{"formula": "thermal ALD of CoSi2 on Co/Si-terminated CoSi2(110) from Co(iPr-amd)2, then SiCl4, then H2", "case": "doses: 10 Pa for 2 s then 100 Pa for 10 s then 100 Pa for 10 s, with 5 s purges, iPr-amd: N,N'-diisopropylacetamidinate", "xc": "a mean-field microkinetic model on optB88-vdW//rev-vdW-DF2 (worse than guessing on published processes)", "remark": "this model missed its lab check; the precursor already loosens a ligand as it lands; the model has no sink for the precursor's carbon, so any that stays limits growth; some by-products' volatility is assumed; self-limited growth, off the film's composition", "net Co growth per cycle (400 °C) [atoms/nm²]": 1.4, "net Si growth per cycle (400 °C) [atoms/nm²]": 0.84}